1. amorphous InGaZnO4 with a low mass density of 5.24 g cm⁻³, Ga atom (bonded to 4 O; 3.03 Å from the defect) at interstitial H (charge +1; as a hydroxyl; nearest metals In at 2.6 Å, In at 2.7 Å, Ga at 3.0 Å, Ga at 3.1 Å and Zn at 3.1 Å): LAK on r2SCAN geometries (remark: such values missed their lab check; a learned potential made the glass) ⁷¹Ga QCC (C_Q) -15.6 MHz